MgBe2Te3 (Cc), temperature: 300, grain: 1 by r2SCAN+rVV10 => c-axis lattice thermal conductivity at room temperature from the Boltzmann transport equation with r2SCAN 15.77 W/m·K
PSe2 (P21) by AMSET without the carriers' screening of phonons (r2SCAN's bands fitted to HSE06's, with spin-orbit coupling) => hole mobility at 600 K (AMSET) 7 cm² V⁻¹ s⁻¹, maximum p-type power factor at 600 K from AMSET 6.5 μW/(cm K²), Seebeck coefficient calculated with AMSET at 600 K and a hole concentration of 10¹⁹ cm⁻³ 474 μV K⁻¹, maximum p-type thermoelectric figure of merit at 600 K (assumed κ_L) 0.34, second-best-axis μ_p at 600 K computed with AMSET 8 cm² V⁻¹ s⁻¹, hole POP scattering rate at 600 K (undoped crystal) 127.7 per ps
Ba2SeO5 (I4mm) by r²SCAN => calculated E_P at the smallest direct gap 0.00 eV
TbFe4B (P6/mmm) by r²SCAN => rigidity modulus 88 GPa, elastic modulus 222 GPa
CdZn2Te3 (Cc) by Boltzmann equation in r2SCAN => fraction of the phonon thermal conductivity carried by interband tunneling at room temperature (r2SCAN BTE) 1.99 %, max/min LTC anisotropy at room temperature (DFT-r2SCAN + BTE) 1.14, minimum over directions of the lattice thermal conductivity κ_l at room temperature from r2SCAN Boltzmann transport 5.60 W/m·K, average frequency-normalised phonon broadening at room temperature at the r2SCAN level 1.2 %, r2SCAN direction-averaged lattice thermal conductivity κ_L at room temperature 6.01 W/m·K
TaNiAs (Pnma) by DFT-LDA => incompressibility 231 GPa
FeRh5Ga4 (R-3m), gap: HSE06, wavelength: 365, period: 100, width: 30, height: 150 by r2SCAN, with independent particles => n_film(365 nm) 2.57, thin-film extinction coefficient (k) at λ = 365 nm 2.77
Pt5Cu2Sn (Pbam) by r²SCAN => imaginary part of the interband dielectric function averaged over 800–2500 nm 58.9, mean absorption cross section per unit volume of a small sphere in water at wavelengths from 700 to 1350 nm 3.3 μm² per μm³, mean absorption cross section per unit volume of a small sphere in water at wavelengths from 400 to 700 nm 17.3 μm² per μm³